Computed values

Crystal	Case	Method	Lowest optical phonon at the zone centre (negative if imaginary) [cm⁻¹]
γ-GeMg2O4	uniaxial [001] strain of -1.5%	rigid-ion Morse (force field)	193.4